- Al3V in No. 139, anti-site disordering, D022 structure, long-range order parameter 0.75, where 1 is ordered and 0 random, atoms at rest, averaged over directions: r2SCAN + Kubo-Greenwood on PBEsol geometries (remark: not checked against measurements; unreliable and perhaps mostly an artifact, as the method gives even the perfect crystal a sizable resistivity; the host has few or slow carriers, so it may be off severalfold; run without spin, though such a defect may be magnetic) ρ0 263 micro-ohm cm
- WSi2 in No. 139, randomly located nitrogen interstitial defects (N_i), 12.2 per 100 lattice sites, atoms at rest, averaged over directions: LDA + Kubo-Greenwood on PBEsol geometries (remark: not checked against measurements; the true value may be far higher, owing to localization; the host has few or slow carriers, so it may be off severalfold; a cell changed shape, which a film might not allow) ρ0 504 micro-ohm cm, specific residual resistivity of the defects ρ0/c 41 μΩ cm per % of sites
- MoSi2 in No. 139, random distribution of B on the Si sublattice, 3.2 per 100 lattice sites, or 5% of the Si sites, atoms at rest, averaged over directions: LDA + Kubo-Greenwood on PBEsol geometries (remark: not checked against measurements; over 15% unsure, as the sampled cells differ; the extrapolation to zero broadening is over 20% unsure; the cells have too few levels near the Fermi level for a sure extrapolation; may be somewhat high, as the method gives the perfect crystal a resistivity too; the host has few or slow carriers, so it may be off severalfold) ρ0 18.7 micro-ohm cm, specific residual resistivity of the defects ρ0/c 5.9 μΩ cm per % of sites
- IrSi in No. 62, random distribution of Ir on the Si sublattice, 12.0 per 100 lattice sites, or 24% of the Si sites, atoms at rest, averaged over directions: LDA + Kubo-Greenwood on PBEsol geometries (remark: not checked against measurements; part may come from the host's own distortion; many defects may have changed form on relaxing; a cell changed shape, which a film might not allow) ρ0 200 micro-ohm cm, specific residual resistivity of the defects ρ0/c 17 μΩ cm per % of sites
- amorphous phase of Ru30Al45O25, melt-quenched, atoms at rest: PBEsol + Kubo-Greenwood (remark: the same calculation in r2SCAN missed its lab check on glasses; the true value may be far higher, owing to localization; its elements have begun to separate, so it may depend on the cell's size; a learned potential made the glass) zero-temperature resistivity 407 micro-ohm cm
- Rh in Fm-3m, randomly placed interstitial H atoms, 12.0 per 100 lattice sites, atoms at rest, averaged over directions: r2SCAN + Kubo-Greenwood on PBEsol geometries (remark: not checked against measurements; the extrapolation to zero broadening is over 20% unsure) ρ0 2.1 micro-ohm cm, specific residual resistivity of the defects ρ0/c 0.17 μΩ cm per % of sites
- TaC in No. 225, random distribution of B on the C sublattice, 12.0 per 100 lattice sites, or 24% of the C sites, atoms at rest, averaged over directions: LDA + Kubo-Greenwood on PBEsol geometries (remark: not checked against measurements) ρ0 9.2 micro-ohm cm, specific residual resistivity of the defects ρ0/c 0.77 μΩ cm per % of sites
- PtSi in No. 62, randomly located oxygen interstitial defects (O_i), 6.0 per 100 lattice sites, atoms at rest, averaged over directions: LDA + Kubo-Greenwood on PBEsol geometries (remark: not checked against measurements; the perfect host distorts too; part may come from the host's own distortion; many defects may have changed form on relaxing) ρ0 171 micro-ohm cm, specific residual resistivity of the defects ρ0/c 28 μΩ cm per % of sites
- Al2Ca in Fd-3m, randomly placed Al atoms on Ca sites, 5.9 per 100 lattice sites, or 18% of the Ca sites, atoms at rest, averaged over directions: r2SCAN + Kubo-Greenwood on PBEsol geometries (remark: not checked against measurements) ρ0 32.5 micro-ohm cm, specific residual resistivity of the defects ρ0/c 5.5 μΩ cm per % of sites
- Al5W in P6322, randomly placed W vacancies, 6.2 per 100 lattice sites, or 38% of the W sites, atoms at rest, averaged over directions: r2SCAN + Kubo-Greenwood on PBEsol geometries (remark: not checked against measurements) ρ0 130 micro-ohm cm, specific residual resistivity of the defects ρ0/c 21 μΩ cm per % of sites
- amorphous phase of Rh20Al80, melt-quenched, atoms at rest: PBEsol + Kubo-Greenwood (remark: the same calculation in r2SCAN missed its lab check on glasses; a learned potential made the glass) zero-temperature resistivity 129 micro-ohm cm
- Cr3Si in No. 223, random distribution of Cr on the Si sublattice, 6.2 per 100 lattice sites, or 25% of the Si sites, atoms at rest, averaged over directions: LDA + Kubo-Greenwood on PBEsol geometries (remark: not checked against measurements) ρ0 75.3 micro-ohm cm, specific residual resistivity of the defects ρ0/c 12 μΩ cm per % of sites
- Zr2Si in I4/mcm, randomly placed Si vacancies, 6.2 per 100 lattice sites, or 19% of the Si sites, atoms at rest, averaged over directions: r2SCAN + Kubo-Greenwood on PBEsol geometries (remark: not checked against measurements) ρ0 99.3 micro-ohm cm, specific residual resistivity of the defects ρ0/c 16 μΩ cm per % of sites
- Ta in No. 229, randomly located carbon interstitial defects (C_i), 12.0 per 100 lattice sites, atoms at rest, averaged over directions: LDA + Kubo-Greenwood on PBEsol geometries (remark: not checked against measurements) ρ0 59.5 micro-ohm cm, specific residual resistivity of the defects ρ0/c 5.0 μΩ cm per % of sites
- amorphous phase of Rh65B35, melt-quenched, atoms at rest: LDA + Kubo-Greenwood on PBEsol geometries (remark: the same calculation in r2SCAN missed its lab check on glasses; not fully relaxed; a learned potential made the glass) zero-temperature resistivity 104 micro-ohm cm
- Ti3Al in No. 194, random distribution of Ti on the Al sublattice, 6.2 per 100 lattice sites, or 25% of the Al sites, atoms at rest, averaged over directions: PBEsol + Kubo-Greenwood (remark: not checked against measurements; unreliable and perhaps mostly an artifact, as the method gives even the perfect crystal a sizable resistivity; the host has few or slow carriers, so it may be off severalfold) ρ0 151 micro-ohm cm, specific residual resistivity of the defects ρ0/c 24 μΩ cm per % of sites
- NiAl in Pm-3m, randomly placed interstitial C atoms, 6.1 per 100 lattice sites, begun on the site that a DFT search chose, atoms at rest, averaged over directions: PBEsol + Kubo-Greenwood (remark: not checked against measurements; the interstitials may not be on their most stable site; another site could change it twofold or more; many interstitials left their starting site; a cell changed shape, which a film might not allow; not fully relaxed) ρ0 71.7 micro-ohm cm, specific residual resistivity of the defects ρ0/c 12 μΩ cm per % of sites
- Mo3Al in Pm-3n, randomly placed Al vacancies, 6.2 per 100 lattice sites, or 25% of the Al sites, atoms at rest, averaged over directions: LDA + Kubo-Greenwood on PBEsol geometries (remark: not checked against measurements) ρ0 79.2 micro-ohm cm, specific residual resistivity of the defects ρ0/c 13 μΩ cm per % of sites
- Al3Zr in No. 139, randomly located oxygen interstitial defects (O_i), D023 structure, 12.0 per 100 lattice sites, atoms at rest, averaged over directions: LDA + Kubo-Greenwood on PBEsol geometries (remark: not checked against measurements) ρ0 195 micro-ohm cm, specific residual resistivity of the defects ρ0/c 16 μΩ cm per % of sites
- CuAl2 in No. 140, randomly located carbon interstitial defects (C_i), 6.2 per 100 lattice sites, atoms at rest, averaged over directions: LDA + Kubo-Greenwood on PBEsol geometries (remark: not checked against measurements) ρ0 55.4 micro-ohm cm, specific residual resistivity of the defects ρ0/c 8.9 μΩ cm per % of sites
- AuAl2 in No. 225, random distribution of Au on the Al sublattice, 5.8 per 100 lattice sites, or 9% of the Al sites, atoms at rest, averaged over directions: PBEsol + Kubo-Greenwood (remark: not checked against measurements; spin-orbit coupling, which is left out, would probably raise it) ρ0 17.2 micro-ohm cm, specific residual resistivity of the defects ρ0/c 3.0 μΩ cm per % of sites
- Mo in Im-3m, randomly placed Al atoms on Mo sites, 12.0 per 100 lattice sites, atoms at rest, averaged over directions: PBEsol + Kubo-Greenwood (remark: not checked against measurements) ρ0 78.1 micro-ohm cm, specific residual resistivity of the defects ρ0/c 6.5 μΩ cm per % of sites
- amorphous phase of TiSi2, melt-quenched, atoms at rest: LDA + Kubo-Greenwood on PBEsol geometries (remark: the same calculation in r2SCAN missed its lab check on glasses; such Si-rich glasses come out far too low; a learned potential made the glass) zero-temperature resistivity 175 micro-ohm cm
- Mo2N in No. 141, random distribution of Si on the Mo sublattice, 6.2 per 100 lattice sites, or 9% of the Mo sites, atoms at rest, averaged over directions: PBEsol + Kubo-Greenwood (remark: not checked against measurements; the perfect host distorts too; even the perfect host changes shape in PBEsol, so it may not keep this structure; a cell changed shape, which a film might not allow) ρ0 107 micro-ohm cm, specific residual resistivity of the defects ρ0/c 17 μΩ cm per % of sites